{"formula": "BaMo3O10", "sg": "P2_1/c", "xc": "HSE06", "calculated band gap Eg [eV]": 3.77}
{"formula": "Y3Bi2I2", "sg": "R-3m", "xc": "r2SCAN+D4", "net magnetic moment μ [μB per atom]": 0.00}
{"formula": "NaTi5O4(0001) surface", "sg": "P6_3/mmc", "xc": "r2SCAN+rVV10", "work function φ [eV]": 2.82}
{"formula": "CuPdO2", "sg": "Pmna", "xc": "r2SCAN", "crystal density [g/cm3]": 7.25, "energy relative to the most stable decomposition products [meV atom⁻¹]": -33, "cohesive energy of the solid [eV per atom]": 4.13}
{"formula": "CsCuWTe4", "sg": "I-4", "xc": "r2SCAN", "V/N [Å^3/atom]": 35.9}
{"formula": "half-Heusler ZrNiSb", "xc": "r2SCAN", "net magnetic moment μ [μB per atom]": 0.00}
{"formula": "Cd(OH)Cl(0001) surface", "sg": "P-3m1", "xc": "r2SCAN+rVV10", "semilocal ionisation potential IP = E_vac − EV [eV]": 8.28, "electron affinity at the semilocal level [eV]": 5.69}
{"formula": "Cs2MgGe(100) surface", "sg": "Cmcm", "xc": "r2SCAN", "γ_surf [J m⁻²]": 0.20}
{"formula": "Ta7MoN8", "sg": "P-6m2", "xc": "PBEsol", "V/N [Å^3/atom]": 10.5}
{"formula": "Rh2PdGa4(201) surface", "sg": "P4/mmm", "xc": "r2SCAN+rVV10", "γ_surf [J m⁻²]": 1.38}
{"formula": "Ag48HgS23", "sg": "Amm2", "xc": "r2SCANh", "calculated band gap Eg [eV]": 0.74}
{"formula": "SiC", "sg": "P-3m1", "lab value": "SiC (phase not stated): bulk modulus = 224 GPa", "xc": "r2SCAN", "compression modulus [GPa]": 219}